Computed values

compound & symmetry & system & theory & remark & result \\
\hline
Ba2ZrTiO6 & Fm-3m & - & GGA-PBEsol & without LO-TO splitting & highest Γ-point phonon frequency 780 cm⁻¹ \\
cubic EuPbHfTiO6 & F-43m & - & GGA-PBE & - & maximum spin magnetic moment on a single atom 6.565 Bohr magnetons \\
In2CuSn & P21/m & - & GGA-PBEsol & - & electronic density of states near the Fermi level (within about 0.2 eV) 0.395 states/eV per atom \\
ordered W0.5Mo0.5Te2 & - & 2D form, uniaxial strain of -0.75% in the sheet plane, transverse to the shortest primitive vector & GGA-PBE & - & ionization potential 4.76 eV \\
orthorhombic CdHg2Te3 & C222 & - & GGA-PBEsol & - & volume per atom 35.4 Å³ per atom \\
orthorhombic Ba3ZrTi2O9 & Pmm2 & -1% strain applied along the [001] axis & GGA-PBEsol & - & electron band mass 0.71 m₀ \\
orthorhombic Hf3VCN3 & Amm2 & - & MACE-MPA-0 (machine-learned potential) & - & softest optical mode frequency at q = 0 (negative if unstable) 91.38 cm⁻¹ \\
tetragonal TiNiCoAl & P4mm & in the TiRhCoAl lattice & rSCAN & - & electronic density of states near the Fermi level (within about 0.2 eV) 0.440 states/eV per atom; mean Fermi speed 4.229 10⁵ m/s; spin polarization around the Fermi energy 34.54 %; maximum spin magnetic moment on a single atom 1.309 Bohr magnetons \\